{"compound": "a-GaZnO (Ga:Zn = 5:1)", "system": "O atom (bonded to 3 Ga; 2.61 Å from the defect) at interstitial H (charge -1; as H on metal; nearest metals Ga at 1.5 Å, Zn at 2.1 Å, Ga at 2.5 Å, Ga at 2.8 Å and Ga at 2.9 Å)", "method": "DFT-r2SCAN", "remark": "not checked against measurements; a learned potential made the glass; usually not the lowest form at this charge; without the cell's charged background, about 0.2 eV higher per unit of positive charge; with the core hole its sign may differ", "initial-state ΔBE(O 1s) vs. the O mean in the defect-free film [eV]": -0.06, "O 1s binding energy shift in the initial-state approximation, relative to the same atom without the defect [eV]": 0.11}
{"compound": "gaseous TiO(OH)", "system": "name: hydroxooxotitanium", "method": "binary-encounter-Bethe (BEB) theory on G0W0 levels//ωB97X-D3(BJ)", "remark": "not checked against measurements", "total electron-impact ionization cross section Q_ion(8 eV) [Å²]": 0.0195, "total electron-impact ionization cross section Q_ion(10 eV) [Å²]": 0.134, "total electron-impact ionization cross section Q_ion(12 eV) [Å²]": 0.556, "total electron-impact ionization cross section Q_ion(15 eV) [Å²]": 1.72, "total electron-impact ionization cross section Q_ion(20 eV) [Å²]": 3.43, "total electron-impact ionization cross section Q_ion(30 eV) [Å²]": 5.62}
{"compound": "Si(100)-(2×1)-H phase with all dimers doubly occupied as H–Si–Si–H", "system": "band of the skeletal bend at Mo bonded to three N and Si (mixed with the motion of the slab's own bonds; the lower in wavenumber of 2 such; one mode per cell) at the reacting site after the step Si-H* + Mo(NtBu)2(NMe2)2 → Si-Mo(NtBu)2(NMe2)* + HNMe2, 1.2 nm² cell", "method": "DFT-PBEsol", "remark": "not checked against measurements; the product may have lower forms; less sure, as it couples to atoms that were held; rough, from few k-points", "absolute IR intensity A per cell (E ∥ surface, both directions summed) [km/mol]": 1.3}
{"compound": "w-AlN", "system": "Ru_Al, charge 0, spin 1/2, about C1 symmetry, nucleus: Al with 4 N at 1.88 to 1.91 Å, 3.21 Å from the atom with the most spin", "method": "DD-PBE0 on HSE06 geometries", "remark": "the isotropic part lacks core polarization", "²⁷Al isotropic hyperfine coupling constant [MHz]": 10.3, "²⁷Al anisotropic hyperfine constant b (A∥ = a + 2b) [MHz]": 0.76}